DFT results

Cu(111) with 25% of its top-layer atoms replaced by Al
functional: r2SCAN+rVV10
remark: the added element's arrangement is assumed
Cu d-band center relative to E$_F$, topmost layer: -2.85 eV